{"compound": "Y2O3(111) (bixbyite), fluorinated with 9.3 F atoms per nm²", "system": "etch step *YF3 + *O + HF(g) + H2O(g) → *YF3-F + *O-H + H2O(g) (HF splitting its H-F bond over YF3 and O, with H2O as the proton's relay), 1.94 nm² cell", "method": "r²SCAN+rVV10", "remark": "the surface has many forms, and lower ones may exist", "length of the new Y-F bond in the product [Å]": 2.01, "length of the new O-H bond in the product [Å]": 0.98}